Calculated properties

## Pt₃V–ZrO₂ interface
r²SCAN results
remark: a learned potential made the glass; this method failed a lab check: effective work function on HfO₂
WF_eff: 4.699 eV

## largely disordered Ni₃Y–Al₂O₃ interface, interfacial oxygen 7 nm⁻²
r²SCAN results
remark: a learned potential made the glass; this method failed its lab check
WF_eff: 4.160 eV

## crystalline TaTi on amorphous HfO2 with 2 O/nm² between them
r²SCAN results
remark: a learned potential made the glass; this method failed its lab check
WF_eff: 3.635 eV

## Au3Nb on amorphous HfO2
r²SCAN results
remark: a learned potential made the glass; this method failed a lab check: effective work function on HfO₂
WF_eff: 4.598 eV

## crystalline HfTaC₂–Al₂O₃ interface, interfacial oxygen 4.5 nm⁻²
r²SCAN results
remark: a learned potential made the glass; this method failed its lab check
WF_eff: 3.853 eV

## crystalline MoNbC₂–HfO₂ interface, interfacial oxygen 4.5 nm⁻²
r²SCAN results
remark: a learned potential made the glass; this method failed its lab check
WF_eff: 4.174 eV

## crystalline MoTaN₂–HfO₂ interface, interfacial oxygen 7 nm⁻²
r²SCAN results
remark: a learned potential made the glass; this method failed its lab check
WF_eff: 5.191 eV

## crystalline Pd3Ir on amorphous HfO2 with 4.5 O/nm² between them
r²SCAN results
remark: a learned potential made the glass; this method failed its lab check
WF_eff: 5.902 eV

## AgW–HfO₂ interface
r²SCAN results
remark: a learned potential made the glass; this method failed a lab check: effective work function on HfO₂
WF_eff: 3.944 eV

## crystalline Zr₃NbN₄–HfSiO₄ interface, interfacial oxygen 4.5 nm⁻²
r²SCAN results
remark: a learned potential made the glass; this method failed its lab check
WF_eff: 4.837 eV

## Re₃Pd–Al₂O₃ interface
r²SCAN results
remark: a learned potential made the glass; this method failed a lab check: effective work function on HfO₂
WF_eff: 4.296 eV

## crystalline Ti₃WC₄–Al₂O₃ interface, interfacial oxygen 4.5 nm⁻²
r²SCAN results
remark: a learned potential made the glass; this method failed its lab check
WF_eff: 3.878 eV

## Ga₃Ti–Al₂O₃ interface
r²SCAN results
remark: a learned potential made the glass; this method failed a lab check: effective work function on HfO₂
WF_eff: 4.104 eV

## Pb₃Mg–SiO₂ interface
r²SCAN results
remark: a learned potential made the glass
WF_eff: 3.724 eV
vacuum work function of the separated metal slab: 3.777 eV
work of separation W_sep without relaxation: 0.283 J/m²

## largely disordered AlNi–ZrO₂ interface, interfacial oxygen 2 nm⁻²
r²SCAN results
remark: a learned potential made the glass; this method failed its lab check
WF_eff: 3.709 eV

## Cd₃Be–HfO₂ interface
r²SCAN results
remark: a learned potential made the glass; this method failed a lab check: effective work function on HfO₂
WF_eff: 3.681 eV

## largely disordered CaNb on amorphous HfSiO4 with 7 O/nm² between them
r²SCAN results
remark: a learned potential made the glass; this method failed its lab check
WF_eff: 3.509 eV

## crystalline W₃NbC₄–Al₂O₃ interface
r²SCAN results
remark: a learned potential made the glass; this method failed its lab check
WF_eff: 4.131 eV

## AlTa on amorphous SiO2
r²SCAN results
remark: a learned potential made the glass
WF_eff: 4.002 eV
vacuum work function of the separated metal slab: 4.243 eV
work of separation W_sep without relaxation: 0.945 J/m²

## Sc₃Be–SiO₂ interface
r²SCAN results
remark: a learned potential made the glass
WF_eff: 3.435 eV
vacuum work function of the separated metal slab: 3.062 eV
work of separation W_sep without relaxation: 4.360 J/m²

## Pt₃Cu–HfO₂ interface
r²SCAN results
remark: a learned potential made the glass; this method failed a lab check: effective work function on HfO₂
WF_eff: 4.897 eV

## crystalline HfAlN₂–HfO₂ interface, interfacial oxygen 2 nm⁻²
r²SCAN results
remark: a learned potential made the glass; this method failed its lab check
WF_eff: 3.444 eV

## Pd₃Hf–SiO₂ interface
r²SCAN results
remark: a learned potential made the glass
WF_eff: 4.142 eV
vacuum work function of the separated metal slab: 4.365 eV
work of separation W_sep without relaxation: 0.563 J/m²

## crystalline MoW–ZrO₂ interface, interfacial oxygen 4.5 nm⁻²
r²SCAN results
remark: a learned potential made the glass; this method failed its lab check
WF_eff: 4.014 eV

## Au₃Ni–ZrO₂ interface
r²SCAN results
remark: a learned potential made the glass; this method failed a lab check: effective work function on HfO₂
WF_eff: 4.793 eV

## crystalline W₃Hf–Al₂O₃ interface, interfacial oxygen 2 nm⁻²
r²SCAN results
remark: a learned potential made the glass; this method failed its lab check
WF_eff: 3.910 eV

## crystalline Ti₃TaC₄–Al₂O₃ interface, interfacial oxygen 4.5 nm⁻²
r²SCAN results
remark: a learned potential made the glass; this method failed its lab check
WF_eff: 3.973 eV

## Hf₃Ag–Al₂O₃ interface
r²SCAN results
remark: a learned potential made the glass; this method failed a lab check: effective work function on HfO₂
WF_eff: 3.646 eV

## crystalline WZrN₂–ZrO₂ interface
r²SCAN results
remark: a learned potential made the glass; this method failed its lab check
WF_eff: 4.016 eV

## crystalline MoTaC₂–Al₂O₃ interface, interfacial oxygen 4.5 nm⁻²
r²SCAN results
remark: a learned potential made the glass; this method failed its lab check
WF_eff: 4.640 eV

## Y₃Tl–SiO₂ interface
r²SCAN results
remark: a learned potential made the glass
WF_eff: 3.260 eV
vacuum work function of the separated metal slab: 2.968 eV

## Ru₃Zr–HfO₂ interface
r²SCAN results
remark: a learned potential made the glass; this method failed a lab check: effective work function on HfO₂
WF_eff: 3.974 eV